Computed values

When HfO2 + 3.12 at.% Be (cation basis), orthorhombic Pbca, antipolar, with 1.56% of O sites empty to balance the dopant charge (film constrained in plane to the (111) net of the polar phase, biaxially strained by 0%, own lowest-energy orientation, alloy modeled by one Hf31BeO63 SQS) is calculated with r2SCAN+rVV10, the volume per cation is 32.95 Å^3 and the σ∥ (mean in-plane stress, tensile positive) is 1.1 GPa.